## CrMoF7 (P21/c)
r2SCAN+U+rVV10 results
calculated band gap: 2.3 eV

## K₅Ag₈TbF₃₂ (P422, #89)
HSE06 results
remark: 4f levels left out
calculated band gap: 3.8 eV

## Co3MnO4 (Pmn21)
r2SCAN+U results
calculated band gap: 0.9 eV

## Sc₂SnO₅ (P-1, #2)
r2SCAN+rVV10 results
calculated band gap: 3.8 eV